Formula	Case	Functional	Ionization potential [eV]
HfTe	(11-20)-oriented film, approximately 7 Å thick, with Se on the outermost Te sites	rMS-RPBEl	3.36